First-principles data

HSE06 gives B₂O₆ScY [R3̄] a theoretical band gap of 6.62 eV.

r2SCAN+U predicts that the (101̄) Ba₈Ca₇CdF₅₆Mo₈ surface [P1] has a surface energy of 0.52 J/m2.

r2SCAN predicts that the (110) surface of Fe3Co7 [P4/mmm] has a work function of 4.86 eV.

PBE0 gives Pb8RhGe7F48 [P-1] a theoretical band gap of 3.23 eV.

r2SCAN predicts that HfSi₂ [P6₄22] has a mean energy of a set of vacancies of 2.55 eV.

r2SCAN gives BiInO₃ [Pna2₁] a depth of the self-trapped electron's level of 1.84 eV, an electron self-trapping energy of 0.51 eV and a depth of the level of an electron self-trapped on Bi of 1.84 eV.

r2SCAN+rVV10 predicts that the (312) Ag₂AlInSe₄ surface [I4̄] (remark: perhaps lowered by a distortion) has a surface energy of 0.60 J/m2.

r2SCAN gives Ir₂NiTi [P4/mmm] a density of 15.23 g/cm³, an energy above competing phases of 4 meV/atom, a cohesive energy of 6.58 eV/atom and a states at Fermi level of 0.54 per eV per atom.

r2SCAN predicts that MgN₂Y₃ [P6₃/mmc] has a net magnetic moment of 0.00 μB/atom.

r2SCAN predicts that Al₃ZnZr₂ [R3̄m] has an adsorption energy of F by r2SCAN of -2.081 eV.

r2SCAN+rVV10 predicts that Cd₄SSeTe₂ [I4̄] has a bulk modulus of 50 GPa.

r2SCAN predicts that Cl₄Cs₂Mg [I4/mmm] (spin-unpolarized) has a density of 3.25 g/cm³ and a cohesive energy of 3.46 eV/atom.

r2SCAN gives the (110) ordered Sr₀.₇₅Ca₀.₂₅O surface [Pm3̄m] a surface energy of 0.94 J/m2.

r2SCAN gives the (001) surface of Ti2ZnO [Cmcm] a surface energy of 1.53 J/m2.

an optimally tuned hybrid (PBE-based) gives CdF₅In [C2/c] a tuned share of exact exchange at short range of 42.2 % and a spread of the Wannier function that it's tuned on of 0.61 Å².

r2SCAN+rVV10 predicts that the (321) SiTe₄Tl₂Zn surface [I4̄2m] has a surface energy of 0.38 J/m2.

derived from HSE06, and from the study of self-trapping (r2SCAN+rVV10, with the carrier's self-interaction removed), with any spin-orbit correction predicts that P₄S₆ [P2₁/m] has a theoretical band gap, with any spin-orbit shift, less the depth of the self-trapped hole's level of 2.57 eV.

r2SCAN+rVV10 predicts that Hf4Bi3Te [P4mm] has a density of 11.77 g/cm³, an energy above competing phases of 1 meV/atom, a cohesive energy of 5.03 eV/atom and a states at Fermi level of 0.40 per eV per atom.

r2SCAN+rVV10 gives In₃MgSr [I4̄m2] a theoretical band gap of 0.00 eV.

r2SCAN predicts that AgF₆Ir [R3̄] has a net magnetic moment of 0.00 μB/atom.

r2SCAN+rVV10 gives AlF₄Rb [P4/mbm] a bulk modulus of 57 GPa.

r2SCAN+rVV10 predicts that stannite Cu₂GeS₄Zn has a formation energy of -0.56 eV/atom.

r2SCAN+rVV10 gives AlSc₂Si [Amm2] a shear modulus of 60 GPa and a Young's modulus of 147 GPa.

DD-RSH-CAM with spin-orbit coupling predicts that kesterite Ag₂S₄SnZn has a theoretical excess of the least direct gap over the band gap by DD-RSH-CAM of 0.00 eV.